{"formula": "pristine InP (110) facet", "case": "surface P atom (bonded to In, and to 3 O of the adsorbate; 1.9 Å below the adsorbate-free surface's top heavy atom) beside reacted O3 (split into 3 × O (on In and P)), coverage 0.68 × 10¹⁴ cm⁻²", "xc": "PBEsol ΔSCF on r2SCAN+rVV10 geometries", "remark": "its lab check passed, but had no case like this; other products may be lower", "phosphorus 2p3/2 ionisation energy referred to the adsorbate-free surface's vacuum level after calibration against a single measured line [eV]": 136.59, "P 2p3/2 binding energy shift relative to the substrate peak [eV]": 3.09}